DFT results

- Ti8ON7 (Fm-3m): DFT (r2SCAN) phonon free energy F_ph(50 K) 73 meV per atom, phonon free energy F_ph(100 K) 72 meV per atom, phonon free energy F_ph(200 K) 67 meV per atom, phonon free energy F_ph(298 K) 55 meV per atom, phonon free energy F_ph(600 K) -18 meV per atom, phonon free energy F_ph(1000 K) -169 meV per atom
- Ru2YbP2 (I4/mmm): DFT (r2SCAN) phonon free energy F_ph(50 K) 42 meV per atom, phonon free energy F_ph(100 K) 39 meV per atom, phonon free energy F_ph(200 K) 25 meV per atom, phonon free energy F_ph(298 K) 0.0 meV per atom, phonon free energy F_ph(600 K) -115 meV per atom, phonon free energy F_ph(1000 K) -326 meV per atom
- Y2HfO5 (Cmcm): DFT (r2SCAN) phonon free energy F_ph(50 K) 62 meV per atom, phonon free energy F_ph(100 K) 60 meV per atom, phonon free energy F_ph(200 K) 51 meV per atom, phonon free energy F_ph(298 K) 33 meV per atom, phonon free energy F_ph(600 K) -57 meV per atom, phonon free energy F_ph(1000 K) -232 meV per atom
- LaBiO3 (Pnma): DFT (r2SCAN) phonon free energy F_ph(50 K) 44 meV per atom, phonon free energy F_ph(100 K) 41 meV per atom, phonon free energy F_ph(200 K) 24 meV per atom, phonon free energy F_ph(298 K) -1 meV per atom, phonon free energy F_ph(600 K) -120 meV per atom, phonon free energy F_ph(1000 K) -335 meV per atom